[r²SCAN] zinc-blende ZnSe [F-43m], Cl on Se's site next to interstitial H, charge 0, atom: Se with 4 Zn at 2.44 to 2.47 Å, 4.0 Å from the defect: net Bader charge on Se in the ground state = -0.80 e, Δq_Bader(Se) relative to the pristine bulk = 0.00 e